First-principles data

A primary knock-on silicon atom in Si₂N₂O (sinoite, lattice a > b > c, PKA coordinated by 3 N + 1 O, 200 atoms, T = 0 K, launched ≈3° off [-100], 15° off the direction to a bonded neighbour, its line missing the Si atom 3.1 Å ahead by 0.2 Å, E_PKA = 27.1 eV, one trajectory) was studied in r2SCAN molecular dynamics, where its potential energy over the perfect crystal's (at 3.3 fs) equals 6.71 eV, its potential energy over the perfect crystal's (at 4.98 fs) equals 11.71 eV, its potential energy over the perfect crystal's (at 7.77 fs) equals 9.22 eV, its potential energy over the perfect crystal's (at 11.31 fs) equals 10.70 eV, its potential energy over the perfect crystal's (at 16.22 fs) equals 11.94 eV and its potential energy over the perfect crystal's (at 24.4 fs) equals 15.19 eV.